r2SCAN predicts that La$_{6}$Co$_{13}$Sb (I4/mcm) has an electrons per atom (filled shells, La 5d) of 2.4, a band centre from the Fermi level (filled shells, La 5d) of -1.81 eV, an electrons per atom (filled shells, La 4f) of 0.2, a band centre from the Fermi level (filled shells, La 4f) of -1.40 eV, an electrons per atom (filled shells, Co 3d) of 7.7 and a band centre from the Fermi level (filled shells, Co 3d) of -2.63 eV.
r2SCAN gives La$_{2}$YScP$_{4}$ (P2/m) a mean Bader basin volume (La) of 21.6 Å³, a mean Bader basin volume (Y) of 15.2 Å³, a mean Bader basin volume (Sc) of 11.7 Å³ and a mean Bader basin volume (P) of 31.1 Å³.